[revPBE] Si4GeC3 [Cm, no. 8], +1.5% uniaxial deformation along [010]: density of states within about 0.2 eV of the Fermi level = 0.105 states/eV per atom
[PBEsol] PdNi2 [P6_3/mmc, no. 194], at p = 2.5 GPa: density of states within about 0.2 eV of the Fermi level = 1.981 states/eV per atom, spin polarisation near the Fermi level = -70.66 %, largest spin moment on one atom = 0.655 μB
[vdW-DF] CoAuSi4 [R-3m], +1.6% biaxial strain in the (10-10) plane: density of states within about 0.2 eV of the Fermi level = 0.364 states/eV per atom
[PBEsol] In2GaP2Bi [P3m1, no. 156], ε_biax = -0.5% in the (0001) plane: density of states within about 0.2 eV of the Fermi level = 0.046 states/eV per atom, energy relative to the unstrained cell = 0.558 meV/atom, mean in-plane stress, positive in tension = -0.610 GPa
[r2SCAN] CaSn [Cmcm, no. 63], in the CaAg lattice: density of states within about 0.2 eV of the Fermi level = 0.558 states/eV per atom
[PBEsol] MnP-type platinum monogermanide, +1% (001) biaxial strain, out-of-plane dimension fixed: density of states within about 0.2 eV of the Fermi level = 0.257 states/eV per atom, energy relative to the unstrained cell = 3.486 meV/atom, mean in-plane stress, positive in tension = 3.563 GPa
[PBE] Zr3N2 [R-3c, no. 167], ε_biax = -0.5% in the (10-10) plane: density of states within about 0.2 eV of the Fermi level = 0.408 states/eV per atom
[MS2] NiAs-type titanium(II) sulfide: density of states within about 0.2 eV of the Fermi level = 0.499 states/eV per atom
[r2SCAN+D3(BJ)] WMo2 [C2/m, no. 12], sheared by +5.4% between the [010] and [001] axes: density of states within about 0.2 eV of the Fermi level = 0.505 states/eV per atom
[WC] platinum silicide [P2_13, no. 198]: density of states within about 0.2 eV of the Fermi level = 0.239 states/eV per atom
[WC] vanadium aluminum carbide MAX phase: density of states within about 0.2 eV of the Fermi level = 0.565 states/eV per atom
[PBE] NbMoN2 [P6_3/mmc, no. 194], ε_biax = +3% in the (0001) plane: density of states within about 0.2 eV of the Fermi level = 0.378 states/eV per atom, energy relative to the unstrained cell = 37.06 meV/atom, mean in-plane stress, positive in tension = 17.59 GPa
[WC] α-tin (remark: doubtful): density of states within about 0.2 eV of the Fermi level = 0.067 states/eV per atom
[TPSS] LaFe2Ge2 [I4/mmm, no. 139]: density of states within about 0.2 eV of the Fermi level = 0.796 states/eV per atom
[PBEsol] GaInSb2 [C2/m, no. 12]: density of states within about 0.2 eV of the Fermi level = 0.419 states/eV per atom, mean Fermi velocity = 9.543 10⁵ m/s
[LAK] PrTiO2S [P4/mmm, no. 123] (remark: not the ground state): density of states within about 0.2 eV of the Fermi level = 0.796 states/eV per atom, spin polarisation near the Fermi level = 68.01 %, largest spin moment on one atom = 2.181 μB
[PBEsol] Pt2GeSi [P4/mmm, no. 123]: density of states within about 0.2 eV of the Fermi level = 0.420 states/eV per atom, mean Fermi velocity = 7.975 10⁵ m/s
[PW91] InAl3C3 [P-6m2, no. 187], -0.5% uniaxial deformation along [0001]: density of states within about 0.2 eV of the Fermi level = 0.243 states/eV per atom
[AM05] C11b TaNi2: density of states within about 0.2 eV of the Fermi level = 0.448 states/eV per atom, mean Fermi velocity = 4.014 10⁵ m/s
[r2SCAN+rVV10] ZrMoCN [P3m1, no. 156], -3% uniaxial deformation along [0001]: density of states within about 0.2 eV of the Fermi level = 0.542 states/eV per atom, mean Fermi velocity = 3.651 10⁵ m/s
[r2SCAN] rock-salt NbC [Fm-3m], -4.5% biaxial strain in the (111) plane, other dimensions held: density of states within about 0.2 eV of the Fermi level = 0.323 states/eV per atom, mean Fermi velocity = 8.951 10⁵ m/s, energy relative to the unstrained cell = 118.4 meV/atom, mean in-plane stress, positive in tension = -40.66 GPa
[AM05] ZrCuSi2 [P4/nmm, no. 129], ε_biax = -3% in the (001) plane: density of states within about 0.2 eV of the Fermi level = 0.369 states/eV per atom, energy relative to the unstrained cell = 22.89 meV/atom, mean in-plane stress, positive in tension = -8.440 GPa
[PBE] Fe4CoNi [Pm]: density of states within about 0.2 eV of the Fermi level = 0.905 states/eV per atom, spin polarisation near the Fermi level = -32.30 %, largest spin moment on one atom = 2.541 μB
[SCAN] Sr2TiNbO6 [P4/mmm, no. 123] (remark: doubtful: the k-mesh, or the interpolation on it, may be too coarse): density of states within about 0.2 eV of the Fermi level = 0.192 states/eV per atom